Simulation summary

[DFT-PBEsol] (Sr, Ge)-codoped w-GaN with Sr on 12.5% and Ge on 12.5% of cation sites, stress-free, one quasi-random Ga36Sr6Ge6N48 cell (remark: not checked against measurements; the gap is narrow, which makes responses unsure): vL along c at constant D = 7.00 km/s
[r2SCAN+rVV10] layered hexagonal (held flat) Al0.83Sc0.17N with Y on 12.5% of the cation sites, stress-free, one quasi-random Al34Sc8Y6N48 cell (remark: not checked against measurements): energy above the wurtzite phase = 142.5 meV per formula unit
[RPBE on rescaled r2SCAN geometries] Al (aluminum) (space group Fm-3m), suspended 2.1 nm diameter [111]-oriented nanowire, 151 atoms per repeat, 300 K, current along the wire (remark: not checked against measurements; the k-mesh may miscount a channel): G_ball = 37.6 G₀, ballistic Landauer conductance per cross-sectional area G/A = 0.810 ×10¹⁵ S/m², Sharvin conductance per unit area relative to the bulk value = 0.555, conductivity relative to bulk at the same constant relaxation time = 0.291
[r2SCAN+rVV10//rev-vdW-DF2] CH2C(O)CHC(CH)O adsorbed on the Mo (111) facet (remark: the same calculation in rev-vdW-DF2 missed its lab check): ΔEf (vs. CH4(g), H2O(g), H2(g)) = 3.71 eV
[ωB97M-V//ωB97X-D3(BJ)] gas-phase dissociative ionization e⁻ + AlBr3(thf) → AlBr2(thf)⁺ + Br + 2 e⁻, thf: tetrahydrofuran (remark: not checked against measurements): thermochemical onset at 0 K = 10.12 eV
[DFT-HSE06] Ba2Mg17 (space group R-3m), r2SCAN structure: ⟨vF⟩ = 5.31 ×10⁵ m/s
[DFT-PBEsol] Si(001)-2×1 with adsorbed H on all spectator sites, band of the Ge-H stretch of GeH bonded to Ge and two Si (one mode per cell) at the reacting site after the step SnH4(g) → SnH3* + H* (at the two atoms of one dimer (bare Ge and bare Ge)), 2.4 nm² cell (remark: the product may have lower forms): mean length of the bonds involved in the stretch = 1.547 Å
[DFT-r2SCAN] interstitial Ru atom in organosilicate glass (SiCOH) with one methyl per three Si atoms, charge +2, Fermi level at mid-gap, mean over cells' lowest sites (remark: not checked against measurements; the glass is a bond-switching model): heat of solution relative to bulk Ru = 6.92 eV, formation energy with μ_Ru set to the energy of an isolated Ru atom = 0.65 eV
[HSE06 on r2SCAN geometries] amorphous mixed oxide of indium, gallium and zinc in the atomic proportions 3:1:2, Zn atom (bonded to 4 O; 3.92 Å from the defect) at interstitial H (charge -1; as a hydroxyl; nearest metals In at 2.3 Å, In at 2.4 Å, In at 2.4 Å, In at 2.8 Å and In at 2.9 Å) (remark: such values missed their lab check; a learned potential made the glass; it may ionize in a larger cell; metals trap two of the electrons, and in HSE06 such forms are almost never as stable as charge +1): ⁶⁷Zn NQCC (C_Q) = -20.8 MHz
[HSE06 ΔSCF on r2SCAN geometries] InGaZnO4 (amorphous), O atom (neighbours Ga at 1.88 Å (which has 4 O), Zn at 2.04 Å (4 O), In at 2.11 Å (5 O), Zn at 2.37 Å (4 O); 2.05 Å from the defect) at an O vacancy (charge +2; the missing O was bonded to 2 In and 2 Zn; nearest metals Zn at 2.1 Å, In at 2.3 Å, In at 2.4 Å, Zn at 2.6 Å and Ga at 3.2 Å) (remark: not checked against measurements; a learned potential made the glass; without the cell's charged background, about 0.2 eV higher per unit of positive charge): core-electron binding energy shift ΔCEBE of O 1s from the O mean in the defect-free film = 0.55 eV
[DFT-r2SCAN] amorphous In-Zn oxide (In:Zn = 1:3), O atom (bonded to 2 In and 2 Zn; 2.88 Å from the defect) at an O vacancy holding one H (charge +1; as H on metal; the missing O was bonded to 2 In and 2 Zn; nearest metals In at 2.1 Å, Zn at 2.2 Å, In at 2.5 Å, Zn at 2.7 Å and Zn at 2.7 Å) (remark: not checked against measurements; a learned potential made the glass; without the cell's charged background, about 0.2 eV higher per unit of positive charge; with the core hole its sign may differ): O 1s XPS binding energy shift (initial-state approximation) referenced to the mean of all O sites in the defect-free film = 0.23 eV, ΔEB(O 1s, initial state) with respect to the same site in the defect-free cell = 0.18 eV
[r2SCAN+rVV10 on rescaled rev-vdW-DF2 geometries] substitutional Si at the Ti site 4.2 Å below the Al-terminated γ-TiAl(110) surface, indices of the four-atom cell (remark: the same calculation in rev-vdW-DF2 missed its lab check on pure metals; the slab may have a lower magnetic state): energy to replace one titanium atom with silicon using the elemental solids as reservoirs = 0.10 eV
[RPBE//rev-vdW-DF2] Pt(PF3) adsorbed on Si-terminated PtSi(011) (axes b < a < c) (remark: the same calculation in rev-vdW-DF2 missed its lab check): formation energy ΔEf with respect to solid platinum and gaseous HF, PH3 and H2 = -2.38 eV
[PBE0-D3(BJ)//ωB97X-D3(BJ)] electron-impact fragmentation of Mn(OAc)2 gas into the positive ion Mn(OAc)⁺ and the negative ion OAc⁻ (remark: not checked against measurements): thermochemical onset at 0 K = 8.64 eV
[harmonic transition-state theory on rev-vdW-DF2] the reaction CH3CHCH3* → CH3CCH3* + H* on Si-terminated C49-TiSi2(021) (axes a < c < b) (remark: this method missed its lab check on barriers; the saddle has no imaginary mode on a rigid slab): log10 of the forward rate coefficient in s⁻¹ at 200 °C = 2.9, log10 of the forward rate coefficient in s⁻¹ at 300 °C = 4.6, log10 of the forward rate coefficient in s⁻¹ at 400 °C = 5.8, log10 of the backward rate constant in site⁻¹ s⁻¹ at 300 °C and unit coverages = 9.1
[DFT-HSE06] interstitial oxygen near the interface between amorphous Al2O3 and the underlying amorphous InGa3Zn2O8, 1.6 Å into the amorphous InGa3Zn2O8 from interface 2, bonded to 1 O at charge +2, bonded to 2 Ga + 1 Zn at charge -2 (remark: one site in one model): net spin magnetic moment in charge state 0 = 0.00 μ_B, closest-neighbor bond length of the O atom, to another O, charge state 0 = 1.457 Å, IAO partial charge on O (charge state 0) = -0.63 e